Simulation summary

orthorhombic Sr₃CaPd₄P₄ in Pmm2 was studied in DFT-PBEsol (remark: doubtful: the cell and its end members may not have kept one structure), where its alloy formation enthalpy from the Pmc21 parent compounds CaPdP and SrPdP equals 7.636 meV/atom.